Simulation summary

Sr2HfPbO6 (I4/m) was studied in DFT (r2SCAN) (remark: doubtful), where its hole mass (harmonic mean over directions) equals 1.391 m_e.

PbZrO3 (Amm2) was studied in DFT (r2SCAN), where its hole mass (harmonic mean over directions) equals 0.621 m_e.